{"formula": "bare In0.5Ga0.5As(110)", "case": "surface Ga atom (bonded to 3 As; 0.8 Å below the surface's top heavy atom; one of 3 alike)", "xc": "HSE06 ΔSCF on r²SCAN+rVV10 geometries", "remark": "its lab check passed, but had no case like this; the alloy is an ordered stand-in; its calibration, in a metal, may not carry over", "vacuum-referenced Ga 2p3/2 core-level binding energy calibrated against one experimental peak [eV]": 1122.06}